First-principles data

HSE06 predicts that a Si atom (bonded to 3 O at 1.54 to 1.56 Å; 2.2 Å from the defect's centre; 3.6 Å into the amorphous SiO2 from the interface) at an O vacancy (charge +2; 3.1 Å into the amorphous SiO2 from the interface) in a stack of ZrO2 on SiO2 (both amorphous) (remark: one small model of the interface) has a ground-state intrinsic atomic orbital charge q_IAO of Si of 1.94 e.

HSE06 predicts that a Si atom (bonded to 4 O at 1.59 to 1.65 Å; 1.7 Å from the defect's centre; 0.3 Å into the amorphous SiO2 from the interface) at an O vacancy (charge +2; 1.9 Å into the amorphous SiO2 from the interface) in a stack of interface model of orthorhombic Hf0.5Zr0.5O2(100) on a-SiO2 (remark: one small model of the interface; the alloy is an ordered stand-in; includes a wider rearrangement of the stack; atoms move off their sites; the defect has rebonded away from its first site) has a ground-state intrinsic atomic orbital charge q_IAO of Si of 1.74 e.

HSE06 predicts that a Si atom (bonded to 4 N at 1.66 to 1.85 Å; 2.8 Å from the defect's centre; 4.5 Å into the amorphous Si3N4 from the other interface) at a Si dangling bond (backed by three N) with Sb in place of the Si (charge +1; spin moment 1 μB; 6.7 Å into the amorphous Si3N4 from the interface) in a stack of SiO2/Si3N4 (remark: one small model of the interface) has a ground-state intrinsic atomic orbital charge q_IAO of Si of 1.44 e.

HSE06 predicts that a Si atom (bonded to 4 O at 1.59 to 1.65 Å; 2.5 Å from the defect's centre; 2.6 Å into the amorphous SiO2 from the interface) at interstitial O (charge 0; 1.6 Å into the amorphous SiO2 from the interface) in a stack of amorphous SiO2 on amorphous InGaZnO4 (remark: one small model of the interface) has a ground-state intrinsic atomic orbital charge q_IAO of Si of 1.83 e.

HSE06 predicts that a Si atom (bonded to 1 H at 1.46 Å, 2 O at 1.61 to 1.66 Å and 1 N at 1.73 Å; bonded to the added H; 1.8 Å into the amorphous SiO2 from the interface at the Si face (0001) of 4H-SiC) at an O vacancy with added 2 H (charge +2; 1.3 Å into the amorphous SiO2 from the interface at the Si face (0001) of 4H-SiC) in a stack of 4H-SiC substrate with its polar faces covered by nitrided SiO2 (remark: one small model of the interface) has a ground-state intrinsic atomic orbital charge q_IAO of Si of 1.46 e.

HSE06 predicts that a Si atom (bonded to 1 H at 1.70 Å and 4 Si at 2.34 to 2.52 Å; bonded to the added H; 7.0 Å into the Si from the interface) at interstitial H (charge -1; 8.4 Å into the Si from the interface) in a stack of SiO2/Si(110) stack (remark: one small model of the interface) has a ground-state intrinsic atomic orbital charge q_IAO of Si of 0.08 e.

HSE06 predicts that a Si atom (bonded to 3 O at 1.63 to 1.64 Å and 1 N at 1.72 Å; bonded to the added O; 2.7 Å into the amorphous Si4O5N2 from the interface) at an N dangling bond (backed by two Si) with O in place of the N (charge 0; 3.6 Å into the amorphous Si4O5N2 from the interface) in a stack of Si4O5N2 on Si(001) (remark: one small model of the interface) has a ground-state intrinsic atomic orbital charge q_IAO of Si of 1.73 e.

HSE06 predicts that a Si atom (bonded to 3 O at 1.63 to 1.65 Å and 1 Si at 2.47 Å; 1.4 Å from the defect's centre; 5.9 Å into the amorphous SiO2 from the other interface) at an O vacancy (charge 0; 5.6 Å into the amorphous SiO2 from the interface) in a stack of SiO2-capped Si0.75Ge0.25(001) pseudomorphically strained to silicon (remark: one small model of the interface; the alloy is an ordered stand-in) has a ground-state intrinsic atomic orbital charge q_IAO of Si of 1.39 e.

HSE06 predicts that a Si atom (bonded to 3 N at 1.63 to 1.66 Å; 0.0 Å from the defect's centre; 4.9 Å into the amorphous Si3N4 from the interface at the N face (000-1) of GaN) at a Si dangling bond (backed by three N) (charge +1; 4.9 Å into the amorphous Si3N4 from the interface at the N face (000-1) of GaN) in a stack of Si3N4 on polar GaN surfaces (remark: one small model of the interface) has a ground-state intrinsic atomic orbital charge q_IAO of Si of 1.49 e.